{"compound": "RuTeS", "space_group": "Pmn2₁", "method": "r2SCAN+rVV10", "net magnetic moment [μB per atom]": 0.00}
{"compound": "Ti₂In₂O₇", "space_group": "Fd-3m", "method": "HSE06 hybrid DFT", "theoretical band gap [eV]": 2.03}
{"compound": "Li₃B₁₃N₁₄", "space_group": "Pm", "method": "r2SCAN+rVV10", "formation energy [eV per atom]": -1.29}
{"compound": "MgAlGe", "space_group": "Pnma", "system": "(112) surface", "method": "r2SCAN meta-GGA", "surface energy [J/m²]": 0.60}
{"compound": "SnHf₃N₂(20-21) slab", "space_group": "P6₃/mmc", "method": "r2SCAN meta-GGA", "surface energy [J/m²]": 1.63}
{"compound": "Sr12Ge3SiO8", "space_group": "P42/nmc", "method": "r2SCAN meta-GGA", "bulk modulus [GPa]": 55}
{"compound": "Re₃TaZr₂(21-31) slab", "space_group": "R-3m", "method": "r2SCAN meta-GGA", "work function [eV]": 3.83}
{"compound": "GaRh₃As₂(031) slab", "space_group": "Pnma", "method": "r2SCAN meta-GGA", "adsorption energy of whole CH4 in r2SCAN [eV]": -0.08}
{"compound": "BaLa2Ni6B6C3", "space_group": "I4/mmm", "method": "r2SCAN meta-GGA", "volume [Å³ per atom]": 11.9}
{"compound": "Zn₂Ni₈Si₁₄H", "space_group": "Imm2", "system": "non-spin-polarized", "method": "r2SCAN meta-GGA", "volume [Å³ per atom]": 12.7}
{"compound": "Ta₂₀C₁₆N₄H", "space_group": "P1", "system": "non-spin-polarized", "method": "r2SCAN meta-GGA", "volume [Å³ per atom]": 10.9}
{"compound": "Rh2As", "space_group": "Fm-3m", "method": "B3LYP", "net magnetic moment [μB per atom]": 0.00}
{"compound": "TlLaTe2", "space_group": "R-3m", "method": "r2SCAN+rVV10", "shear modulus [GPa]": 18, "Young's modulus [GPa]": 46}
{"compound": "Ni₂Pr₂I(0001) slab", "space_group": "P6₃/mmc", "method": "RPBE", "adsorption energy of O by RPBE [eV]": -2.04, "adsorption energy of C by RPBE [eV]": 2.55, "adsorption energy of C less that of O by RPBE [eV]": 4.59}
{"compound": "Mg3Sn3Sb2I12", "space_group": "P3m1", "system": "(0001) surface", "method": "r2SCAN+rVV10", "surface energy [J/m²]": 0.12}
{"compound": "Cr₈Sr₅RbP₈", "space_group": "P4/mmm", "method": "r2SCAN+rVV10", "states at Fermi level [per eV per atom]": 0.45}